First-principles data

diamond-cubic germanium [Fd$\bar{3}$m], substitutional Hg dopant, at the measured lattice, charge -1, spin 1/2, about Cs symmetry, nucleus: Ge with 4 Ge at 2.44 to 2.45 Å, 3.94 Å from the atom with the most spin | DD-PBE0 on HSE06 geometries (remark: probably depends on the cell's size; sensitive to the k-mesh; the isotropic part lacks core polarization) | isotropic ⁷³Ge hyperfine coupling a: -3.66 MHz | axial ⁷³Ge hyperfine coupling b (A∥ = a + 2b): -1.38 MHz